Calculated properties

Calculations on SnGe4O9 (No. 5) with r2SCAN yield a formation energy of -1.7 eV/atom.
Calculations on YSe5 (No. 63) with r2SCAN+rVV10 yield a formation energy of -0.7 eV/atom.
Calculations on SrCu2SiSe4 (I222) with r2SCAN yield a formation energy of -0.8 eV/atom.
Calculations on CsNbOBr4 (No. 5) with HSEsol yield a formation energy of -1.7 eV/atom.
Calculations on ordered ScSe0.75S0.25 (No. 166) with r2SCAN yield a formation energy of -1.9 eV/atom.
With r2SCAN, we obtain for ordered ZnTe0.5S0.5 (No. 122) a formation energy of -0.7 eV/atom.
Calculations on Cr3AlC2 (No. 194) with r2SCAN yield a formation energy of -0.1 eV/atom.
Calculations on Sm2Dy3Ge4 (No. 14) with r2SCAN yield a formation energy of -1.0 eV/atom.
Calculations on V7W (No. 229) with r2SCAN yield a formation energy of 0.0 eV/atom.
With HSEsol, we obtain for CsEr2Ag3Te5 (No. 63) a formation energy of -1.0 eV/atom.
With r2SCANh, we obtain for SrNb6O16 (Amm2) a formation energy of -3.0 eV/atom.
With HSEsol, we obtain for CdSnSbP (No. 9) a formation energy of -0.1 eV/atom.
Calculations on Sr2CaIrO6 (No. 225) with r2SCAN yield a formation energy of -2.3 eV/atom.
With r2SCAN+U, we obtain for Mg3NiO4 (No. 221) a formation energy of -2.6 eV/atom.
Calculations on La4Pt3Te (Cmcm) with r2SCAN+rVV10 yield a formation energy of -1.3 eV/atom.
Calculations on ZrGeTe4 (No. 36) with r2SCAN+rVV10 yield a formation energy of -0.6 eV/atom.